Calculated properties

Calculations on the Ca2O4Si (001) surface (C2/c, No. 15) (5.9 Å thick) with DFT-PBEsol yield an electron affinity of 2.50 eV.
Calculations on the ordered In0.8Al0.2P0.2Sb0.8 (010) surface (Imm2, No. 44) (11.2 Å thick) with r2SCAN+SOC yield an electron affinity of 3.97 eV.